Computed values

| Compound | Symmetry | lab value | Functional | Result |
|---|---|---|---|---|
| cubic KMnCl3 | Pm-3m | KMnCl3 (β, Pnma): ordered moment 3.78 μB (for Mn, spiral magnetic structure) | r2SCAN+U | largest atomic moment 4.45 μB; magnetisation 0.00 T; lead of parallel spins over the best other order -44 meV per magnetic atom |
| CuMnCl4 | I-4 | - | DFT-r2SCAN | magnetic moment 0.67 μB per atom |
| antiperovskite Co3AlC | - | - | DFT-r2SCAN | density 6.97 g/cm³; energy above competing phases 112 meV/atom; cohesive energy 5.18 eV/atom; states at Fermi level 0.35 per eV per atom |
| orthorhombic AgAu | Pmma | Ag0.5Au0.5 (alloy, Fm-3m): formation enthalpy -0.95 kcal/mol (solid solution) | DFT-r2SCAN | formation energy -0.07 eV per atom |
| tetragonal Ba3Ga2O5Cl2 | I4/mmm | - | r2SCAN+rVV10 | volume 16.8 Å³ per atom |
| cubic Fe7Ir | Im-3m | - | DFT-r2SCAN | density 9.89 g/cm³; energy above competing phases -5 meV/atom; cohesive energy 5.07 eV/atom; states at Fermi level 0.72 per eV per atom |
| trigonal AgRhSe2 | P-3m1 | - | r2SCAN+rVV10 | formation energy -0.33 eV per atom |
| AuI2Br | P-1 | - | r2SCAN+rVV10 | theoretical band gap 0.42 eV |